Calculated properties

formula	system	functional	remark	base-10 logarithm of the TaN(100)-to-SiO2 uptake rate ratio at 150 °C	base-10 logarithm of the TaN(100)-to-SiO2 uptake rate ratio at 250 °C	base-10 logarithm of the TaN(100)-to-SiO2 uptake rate ratio at 350 °C
bare cubic TaN(100), distorted versus amorphous SiO2 with 4.1 OH per nm²	initial uptake of Mo(CO)6 with no inhibitor, under 10 Pa of precursor	transition-state theory on rev-vdW-DF2//r2SCAN+rVV10 (no better than guessing on published processes)	this method missed its lab check on sticking probabilities; first steps on ideal surfaces, not a film's selectivity; one patch of a glass that a learned potential made; the slab has a lower form; this approach missed its lab check on selectivity; uptake on TaN(100) may be too high	11.6	10.3	9.3